Computed values

PET-OMat-S (machine-learned potential) predicts that a neutral As vacancy (V<sub>As</sub>) in a sheet of TaAsBr (36 atoms per supercell, pure elements as reference) has a formation energy E<sub>f</sub> of 1.47 eV.
HSE03 gives neutral Hf on the Si site (Hf<sub>Si</sub>) (site 1 of 2) in HfZrSi<sub>2</sub>O<sub>8</sub> in I-4 (cell size N<sub>atoms</sub> = 24) a calculated largest eigenvalue gap in the neighborhood of the Fermi level of 5.729 eV and a calculated occupied-unoccupied gap of 5.729 eV.
r2SCAN predicts that a Zn dopant on an Al site (Zn<sub>Al</sub>) in ThAl<sub>4</sub>C<sub>4</sub> in I4/m (1/12 substitution) has a D(E) averaged from about 0.4 eV below to about 0.4 eV above E<sub>F</sub> of 0.247 states/eV per atom.
MACE-MPA-0+D3(BJ) (machine-learned potential) gives a Se dopant on an I site (Se<sub>I</sub>) in Rb<sub>2</sub>BrI in P4/mmm (1/8 substitution) a substitution energy of 1.98 eV.